Simulation summary

| crystal | symmetry | system | theory | result |
|---|---|---|---|---|
| TlAcTe2 | No. 166 | - | r2SCAN+rVV10 | low-frequency dielectric constant 17.6 |
| RhPdAl2 | No. 123 | - | DFT (r2SCAN) | calculated energy gap 0.00 eV |
| K2Ge2O5 | No. 9 | gap: G0W0 | G₀W₀@r2SCAN | calculated G0W0 direct quasiparticle gap 6.04 eV |
| Cs2InCrI6 | No. 225 | - | DFT (r2SCAN) | crystallographic density Dx 4.63 g/cc; E_compound − E_competing phases 23 meV per atom; cohesive energy 2.58 eV/atom |